Task: estimate the r2SCAN+rVV10 result for C14H21N3OS (space group P-1).
Answer: electrons per atom (filled shells, N 2p) 3.7, band centre from the valence band top (filled shells, N 2p) -5.92 eV, electrons per atom (filled shells, S 3p) 4.4 and band centre from the valence band top (filled shells, S 3p) -1.07 eV

Q: What does r2SCAN give for Rh3TiLa2P4 (space group P-4m2)?
A: The electrons per atom (filled shells, La 5d) is 2.2, the band centre from the Fermi level (filled shells, La 5d) is -3.10 eV, the electrons per atom (filled shells, La 4f) is 0.2, the band centre from the Fermi level (filled shells, La 4f) is -2.02 eV, the electrons per atom (filled shells, Ti 3d) is 2.9 and the band centre from the Fermi level (filled shells, Ti 3d) is -2.04 eV.

Task: estimate the r2SCAN+U+rVV10 result for MnCoKCl5 (space group C2/c).
Answer: electrons per atom (filled shells, K 3p) 6.0, band centre from the valence band top (filled shells, K 3p) -11.88 eV, electrons per atom (filled shells, Co 3d) 7.2, band centre from the valence band top (filled shells, Co 3d) -3.22 eV, electrons per atom (filled shells, Mn 3d) 5.2 and band centre from the valence band top (filled shells, Mn 3d) -2.71 eV

Q: What does r2SCAN give for Ti4CON2 (space group P2/m)?
A: The electrons per atom (filled shells, N 2p) is 4.2 and the band centre from the Fermi level (filled shells, N 2p) is -5.63 eV.

Task: estimate the r2SCAN result for Ga3Zn2 (space group P-3m1).
Answer: electrons per atom (filled shells, Zn 3d) 9.9, band centre from the Fermi level (filled shells, Zn 3d) -7.83 eV, electrons per atom (filled shells, Ga 4s) 1.4, band centre from the Fermi level (filled shells, Ga 4s) -5.85 eV, electrons per atom (filled shells, Ga 4p) 2.3 and band centre from the Fermi level (filled shells, Ga 4p) -3.76 eV

Task: estimate the r2SCAN result for ZnAgAsS3 (space group Cc).
Answer: electrons per atom (filled shells, Ag 4d) 9.9, band centre from the valence band top (filled shells, Ag 4d) -2.85 eV, electrons per atom (filled shells, Zn 3d) 10, band centre from the valence band top (filled shells, Zn 3d) -6.54 eV, electrons per atom (filled shells, As 4s) 1.8 and band centre from the valence band top (filled shells, As 4s) -10.25 eV

Q: What does r2SCAN give for Ga3Ni4Ta (space group R-3m)?
A: The electrons per atom (filled shells, Ga 4p) is 2.5 and the band centre from the Fermi level (filled shells, Ga 4p) is -4.37 eV.

Q: What does r2SCAN+rVV10 give for C8H19AlCl2N2 (space group P21)?
A: The electrons per atom (filled shells, C 2p) is 3.0, the band centre from the valence band top (filled shells, C 2p) is -5.40 eV, the electrons per atom (filled shells, Cl 3p) is 5.5 and the band centre from the valence band top (filled shells, Cl 3p) is -3.35 eV.

Task: estimate the r2SCAN result for Nb3AuSn (space group P21/m).
Answer: electrons per atom (filled shells, Nb 4d) 4.3, band centre from the Fermi level (filled shells, Nb 4d) -1.94 eV, electrons per atom (filled shells, Au 5d) 9.5, band centre from the Fermi level (filled shells, Au 5d) -5.11 eV, electrons per atom (filled shells, Sn 5s) 1.3 and band centre from the Fermi level (filled shells, Sn 5s) -8.15 eV

Q: What does r2SCAN give for PdLa3C (space group C2/m)?
A: The electrons per atom (filled shells, La 5d) is 2.1, the band centre from the Fermi level (filled shells, La 5d) is -1.78 eV, the electrons per atom (filled shells, La 4f) is 0.2, the band centre from the Fermi level (filled shells, La 4f) is -1.74 eV, the electrons per atom (filled shells, Pd 4d) is 9.2 and the band centre from the Fermi level (filled shells, Pd 4d) is -3.30 eV.

Q: What does r2SCAN give for AlIrMg (space group P-62m)?
A: The electrons per atom (filled shells, Ir 5d) is 8.5, the band centre from the Fermi level (filled shells, Ir 5d) is -2.60 eV, the electrons per atom (filled shells, Al 3p) is 2.3 and the band centre from the Fermi level (filled shells, Al 3p) is -3.94 eV.

Q: What does r2SCAN give for CaMgP (space group I4/mmm)?
A: The electrons per atom (filled shells, P 3p) is 4.9 and the band centre from the Fermi level (filled shells, P 3p) is -3.00 eV.